Compound, Space group, Functional, Density of states within about 0.4 eV of the Fermi level [states/eV per atom]
Pt3Ni5Ge3Si5, Cm, PBEsol, 0.310